DFT results

Within r2SCAN meta-GGA, Ag<sub>2</sub>Cu<sub>3</sub>Pd<sub>4</sub> in #12 is found to have an ε<sub>2</sub> at 3 eV excluding the intraband (Drude) term of 9.9 and an ε<sub>2</sub> at 5 eV excluding the intraband (Drude) term of 5.2.
Within r2SCAN meta-GGA, In<sub>2</sub>AgZr<sub>2</sub> in #12 is found to have an ε<sub>2</sub> at 3 eV excluding the intraband (Drude) term of 17 and an ε<sub>2</sub> at 5 eV excluding the intraband (Drude) term of 8.9.
SnAg<sub>4</sub>Te<sub>5</sub> in #87 was studied in r2SCAN+rVV10, where its ε<sub>2</sub> at 0.5 eV excluding the intraband (Drude) term equals 89, its ε<sub>2</sub> at 0.75 eV excluding the intraband (Drude) term equals 36, its ε<sub>2</sub> at 1 eV excluding the intraband (Drude) term equals 18, its ε<sub>2</sub> at 1.25 eV excluding the intraband (Drude) term equals 12, its ε<sub>2</sub> at 1.5 eV excluding the intraband (Drude) term equals 9.7 and its ε<sub>2</sub> at 2 eV excluding the intraband (Drude) term equals 10.
La4BiSb2Se in P2/m was studied in r2SCAN+rVV10, where its ε<sub>2</sub> at 3 eV excluding the intraband (Drude) term equals 9.7 and its ε<sub>2</sub> at 5 eV excluding the intraband (Drude) term equals 8.8.
InZnAu<sub>4</sub> in #74 was studied in r2SCAN meta-GGA, where its ε<sub>2</sub> at 3 eV excluding the intraband (Drude) term equals 6.4 and its ε<sub>2</sub> at 5 eV excluding the intraband (Drude) term equals 4.1.
Within r2SCAN meta-GGA, Y3Pd4Sn4 in Immm is found to have an ε<sub>2</sub> at 3 eV excluding the intraband (Drude) term of 11 and an ε<sub>2</sub> at 5 eV excluding the intraband (Drude) term of 8.4.
Ca2LaCu4Ga2 in C2/m was studied in r2SCAN meta-GGA, where its ε<sub>2</sub> at 3 eV excluding the intraband (Drude) term equals 6.2 and its ε<sub>2</sub> at 5 eV excluding the intraband (Drude) term equals 6.3.
IrNiTa<sub>4</sub> in #97 was studied in r2SCAN meta-GGA, where its ε<sub>2</sub> at 3 eV excluding the intraband (Drude) term equals 19 and its ε<sub>2</sub> at 5 eV excluding the intraband (Drude) term equals 14.
Within r2SCAN meta-GGA, BiAuMg<sub>2</sub> in #123 is found to have an ε<sub>2</sub> at 3 eV excluding the intraband (Drude) term of 9.8 and an ε<sub>2</sub> at 5 eV excluding the intraband (Drude) term of 3.5.
Within r2SCAN+rVV10, Ca<sub>3</sub>N in #193 is found to have an ε<sub>2</sub> at 0.5 eV excluding the intraband (Drude) term of 11, an ε<sub>2</sub> at 0.75 eV excluding the intraband (Drude) term of 15, an ε<sub>2</sub> at 1 eV excluding the intraband (Drude) term of 22, an ε<sub>2</sub> at 1.25 eV excluding the intraband (Drude) term of 6.6, an ε<sub>2</sub> at 1.5 eV excluding the intraband (Drude) term of 3.0 and an ε<sub>2</sub> at 2 eV excluding the intraband (Drude) term of 1.3.
Within r2SCAN meta-GGA, Y4IrAg in F-43m is found to have an ε<sub>2</sub> at 3 eV excluding the intraband (Drude) term of 11 and an ε<sub>2</sub> at 5 eV excluding the intraband (Drude) term of 5.6.
InAu<sub>6</sub>Zr<sub>2</sub> in #12 was studied in r2SCAN meta-GGA, where its ε<sub>2</sub> at 3 eV excluding the intraband (Drude) term equals 15 and its ε<sub>2</sub> at 5 eV excluding the intraband (Drude) term equals 12.
Within r2SCAN meta-GGA, Zr<sub>2</sub>O in #58 is found to have an ε<sub>2</sub> at 0.5 eV excluding the intraband (Drude) term of 41, an ε<sub>2</sub> at 0.75 eV excluding the intraband (Drude) term of 34, an ε<sub>2</sub> at 1 eV excluding the intraband (Drude) term of 27, an ε<sub>2</sub> at 1.25 eV excluding the intraband (Drude) term of 21, an ε<sub>2</sub> at 1.5 eV excluding the intraband (Drude) term of 17 and an ε<sub>2</sub> at 2 eV excluding the intraband (Drude) term of 15.
MnTlSe<sub>2</sub> in #166 was studied in r2SCAN meta-GGA, where its ε<sub>2</sub> at 3 eV excluding the intraband (Drude) term equals 7.2 and its ε<sub>2</sub> at 5 eV excluding the intraband (Drude) term equals 8.6.
Within r2SCAN meta-GGA, Ni<sub>4</sub>MgAs<sub>2</sub> in #136 is found to have an ε<sub>2</sub> at 3 eV excluding the intraband (Drude) term of 13 and an ε<sub>2</sub> at 5 eV excluding the intraband (Drude) term of 6.5.
La<sub>6</sub>CTe<sub>5</sub> in #12 was studied in r2SCAN+rVV10, where its ε<sub>2</sub> at 3 eV excluding the intraband (Drude) term equals 5.0 and its ε<sub>2</sub> at 5 eV excluding the intraband (Drude) term equals 9.7.